DFT results

Crystal	Space group	Functional	Average electron effective mass [mₑ]
Ag1 Br4 Hg1 Li1	I-4	GGA-PBEsol	0.30
NaAgTa2N4	I-4	GGA-PBEsol	0.67